Simulation summary

We ran r2SCAN on a Ga atom (bonded to 4 O; 3.69 Å from the defect) at an O vacancy (charge 0; the missing O was bonded to 1 In and 3 Zn; nearest metals Zn at 1.7 Å, Zn at 1.9 Å, In at 2.0 Å, Zn at 2.5 Å and Ga at 3.5 Å) in InGaZnO₄ in the amorphous phase (remark: such values missed their lab check; a learned potential made the glass; it may ionize in a larger cell) and found that its C_Q(⁷¹Ga) is 17.8 MHz and its asymmetry parameter of the nuclear quadrupole interaction is 0.87.